Simulation summary

Cr (single atom) / free-standing pristine 1L 1T-HfS2, at the energy maximum along the penetration reaction coordinate | r2SCAN+rVV10 (remark: the spin state depends on the k-mesh) | Hirshfeld moment of Cr: 2.56 μB | net spin moment: 2 μB